Computed values

## amorphous InGaZnO4 with a low mass density of 4.75 g cm⁻³, In atom (bonded to 5 O; 2.68 Å from the defect) at interstitial H (charge -1; as a hydroxyl; nearest metals Zn at 2.6 Å, In at 2.7 Å, Ga at 2.7 Å, Zn at 2.8 Å and Ga at 2.9 Å)
r2SCAN results
remark: not checked against measurements; a learned potential made the glass; metals trap two of the electrons, and in HSE06 such forms are almost never as stable as charge +1; includes a lasting rearrangement of the glass; without the cell's charged background, about 0.2 eV higher per unit of positive charge; with the core hole its sign may differ
initial-state In 1s binding-energy shift (relative to its element's mean in the defect-free film): 0.10 eV
initial-state In 1s binding-energy shift (relative to the same atom without the defect): -0.61 eV